According to r2SCAN, the (11-20) surface of BaPtAl$_2$ (R3m) (6.5 Å slab) (remark: doubtful) has a near-Fermi-level density of states (DOS, window half-width ≈ 0.2 eV) of 0.757 states/eV per atom.
According to HSE06, the point defect $\mathrm{Cu_{Mo}}$ in Mo$_2$C (P-31m) (1 out of 18) has a near-Fermi-level density of states (DOS, window half-width ≈ 0.4 eV) of 0.417 states/eV per atom.
At the r²SCAN+rVV10 level, a neutral S-on-Se antisite (next to 2 Nb and 1 Pd) in PdNb2S2Se4 (C2/m) (27-atom cell, from the pure elements) shows a formation energy of -0.29 eV.
According to LDA, a film with its surfaces parallel to the (010) planes of Zr$_2$O (thickness ≈ 8 Å) has a work function of 3.99 eV.
According to PBEsol, the (001) surface of BaLa$_2$SnO$_6$ (P2$_1$/c) (4.4 Å slab) has an electron affinity of 1.48 eV.
At the HSE06 level, the (110) surface of Tl2RuCl2Br4 (C2/m) (17.0 Å film) shows a net magnetization of 0.22 μB/atom.
According to HSE06, the neutral point defect $\mathrm{Ag_{I}}$ in Ba$_2$AgO$_6$I (R-3) (periodic cell with 40 atoms) (remark: doubtful: the moment doesn't fit the electron count, so bands are partly filled on this k-mesh) has a calculated width of the largest electronic gap close to E$_F$ of 0.269 eV, a calculated highest occupied to lowest unoccupied eigenvalue gap of 0.000 eV, a total magnetization of the cell of 1 Bohr magnetons and a highest spin moment of any atom of 0.196 Bohr magnetons.
According to HISS, the (10-11) surface of MgCoO$_3$ (R-3) (8.1 Å slab) has a net magnetization of 0.40 μB/atom.
According to AM05, the (010) surface of CrCo$_2$ (Cmcm) (12.8 Å slab) has a work function of 4.79 eV.
According to HSE06, the (11-20) surface of LaFe (R-3m) (7.9 Å slab) (remark: doubtful: the result may owe much to the strain of another method's geometry) has a highest spin moment of any atom of 2.515 Bohr magnetons.
At the PBEsol level, the (110) surface of ZnSnBi2 (I-42d) (6.9 Å film) shows a surface formation energy of 0.40 J/m^2.
According to r2SCAN, Ba$_3$Sc$_2$Bi$_4$ (C2/m) has a cell volume per atom of 39.7 Å^3/atom.
According to r2SCAN, a two-dimensional (2D) nanosheet of CrGaSe$_3$ (P2$_1$/m) (N = 2 layers) has an IP of 5.75 eV.
According to PBEsol, HfNb$_6$Mo$_2$ (C2/m) has a cell volume per atom of 17.3 Å^3/atom.
According to HSE06, wolframite-type ScNbO$_4$ (P2/c) has a cell volume per atom of 11.6 Å^3/atom.
According to BEEF-vdW, the (100) surface of SrIrCoB$_2$ (I-4m2) (7.5 Å slab) has a work function of 4.19 eV.